elementary step CH₃C(CH₂)O* + O* → CH₃C(CH)O* + OH* on Ru(0001) by rev-vdW-DF2 -> breaking C-H bond distance at the TS 1.50 Å, H-O bond length in the transition state (forming bond) 1.28 Å, magnitude of the imaginary frequency at the transition state in the rigid-slab approximation 1529 cm-1, net Bader charge on the adsorbate in the activated complex -1.18 e, ZPE difference between transition state and initial state -0.12 eV